DFT results

We ran r²SCAN on BeHg3Te4 [P-43m, #215] and found that its bulk modulus B is 44 GPa.
We ran HSE on the (10-10) surface of HfZr2Ru3 [P-3m1] (11.8 Å film) (remark: doubtful: it includes the strain energy of another functional's geometry) and found that its surface energy σ is 2.6 J m⁻².